Q: What does r2SCAN meta-GGA give for ordered KI$_{0.5}$Cl$_{0.5}$ (space group P4/mmm)?
A: The VRH shear modulus G is 7.81 GPa, the E$_{Hill}$ is 19.85 GPa, the energy of mixing ΔE$_{mix}$ (reference states: KCl and KI, both in space group Fm$\bar{3}$m) is 55.96 meV per atom, the Poisson's ratio (Voigt–Reuss–Hill average) is 0.270, the longitudinal acoustic velocity (polycrystalline average) is 3.103 km s⁻¹ and the polycrystalline transverse sound velocity is 1.741 km s⁻¹.